Calculated properties

1. Ag$_{2}$SbAsS$_{4}$ [Imma, No. 74]: r²SCAN field gradient Vzz (Sb) -1.02 ×10²¹ V/m², field gradient's asymmetry (Sb) 0.21, quadrupole coupling size (Sb) 13.4 MHz, highest NQR line (Sb) 3.98 MHz, field gradient Vzz (As) -0.31 ×10²¹ V/m², field gradient's asymmetry (As) 0.89
2. LaSc$_{2}$Ag$_{2}$ [P4/mbm, No. 127]: r²SCAN magnetic moment 0.0 μB/atom
3. NiPt$_{5}$ [Cmmm, No. 65]: r²SCAN largest spin moment within a sphere 1.20 μB
4. C6H2Ag2N2O4 [P43]: r2SCAN+rVV10 bulk over shear modulus 2.78, longitudinal sound speed 3.84 km/s, transverse sound speed 1.90 km/s, mean sound speed 2.13 km/s, Debye temperature 290 K, minimum lattice thermal conductivity 0.89 W/(m K)
5. Nb$_{3}$V$_{2}$Si$_{3}$ [P6$_{3}$/mcm, No. 193]: r²SCAN field gradient Vzz (Nb) 2.00 ×10²¹ V/m², field gradient's asymmetry (Nb) 0.22, quadrupole coupling size (Nb) 15.5 MHz, highest NQR line (Nb) 2.57 MHz, field gradient Vzz (V) -4.27 ×10²¹ V/m², field gradient's asymmetry (V) 0.00
6. C$_{23}$H$_{28}$N$_{2}$O$_{5}$ [C2, No. 5]: r2SCAN+rVV10 elastic constant (C44) 7.2 GPa, elastic constant (C55) 8.4 GPa, elastic constant (C66) 3.1 GPa, elastic constant (C15) -7.1 GPa, elastic constant (C25) 2.3 GPa, elastic constant (C35) 1.0 GPa
7. CoPd2Au [R-3m]: r²SCAN magnetisation 0.51 T, spin polarisation at Fermi level -67 %
8. Li2UF5 [Pmmn]: r2SCAN+U shifted to the HSE06 gap onset of direct absorption at 1 per μm 3.20 eV, theoretical onset above band gap 0.40 eV, onset of direct absorption at 10 per μm 3.73 eV, direct absorption at 589 nm 0.00 per μm, efficiency of an ideal solar cell 0.5 μm thick by direct absorption 3.2 %
9. MgIrSn [F-43m]: r²SCAN nearest neighbours (Ir–Sn) 2.70 Å, nearest neighbours (Mg–Ir) 2.70 Å
10. GaP$_{2}$O$_{6}$F [C2/c, No. 15]: r²SCAN electron density of states mass 0.59 m_e, effective density of conduction states at 300 K 1.1e+19 per cm³, distance to the next conduction band 1.11 eV, hole mass 3.4 m_e, hole density of states mass 5.7 m_e, effective density of valence states at 300 K 3.4e+20 per cm³
11. Sr$_{3}$Sn$_{2}$As$_{4}$ [P2$_{1}$/c, No. 14]: HSE theoretical least direct gap 1.34 eV, theoretical band gap with spin-orbit coupling 1.19 eV, theoretical least direct gap with spin-orbit coupling 1.32 eV
12. Mg$_{4}$RhPt$_{2}$ [R-3m, No. 166]: r²SCAN plasma frequency 4.48 eV, rms Fermi velocity 7.02 ×10⁵ m/s, resistivity times mean free path 17.9 ×10⁻¹⁶ Ω m², lowest plasma frequency 4.39 eV, highest plasma frequency 4.53 eV, resistivity times mean free path along best axis 17.8 ×10⁻¹⁶ Ω m²
13. CaAu2Si [Cmcm]: r²SCAN states at the Fermi level 0.41 per eV per atom
14. NdMoO$_{4}$Br [P-1, No. 2]: r²SCAN electrons per atom (filled shells, Nd 5d) 1.2, band centre from the valence band top (filled shells, Nd 5d) -3.59 eV, electrons per atom (filled shells, Mo 4d) 3.4, band centre from the valence band top (filled shells, Mo 4d) -5.17 eV, electrons per atom (filled shells, O 2p) 4.7, band centre from the valence band top (filled shells, O 2p) -3.51 eV
15. Li$_{3}$Ni$_{5}$OF$_{11}$ [P1, No. 1]: HSE theoretical band gap 4.4 eV
16. Y$_{3}$CmZr$_{4}$O$_{14}$ [R-3m, No. 166]: r²SCAN effective density of valence states at 300 K 8e+20 per cm³, distance to the next valence band of its spin 0.37 eV, distance to the valence top of the other spin 0.86 eV